{"formula": "beta-Si3N4", "xc": "DFT (PBE)", "directional harmonic mean hole mass ⟨1/m_h*⟩⁻¹ [m0]": 1.043}
{"formula": "rhombohedral Sb2S3", "sg": "R-3m, rhombohedral", "xc": "PBE+D3(BJ)", "remark": "doubtful: the gap is so narrow that the bands may be inverted", "directional harmonic mean hole mass ⟨1/m_h*⟩⁻¹ [m0]": 0.261}